According to GGA-PBEsol, GaAl3As3Sb (space group R3m, No. 160) has an atomic volume of 24.3 Å^3/atom.
According to TM, Ga5N4P (space group R3m, No. 160) has an atomic volume of 12.9 Å^3/atom.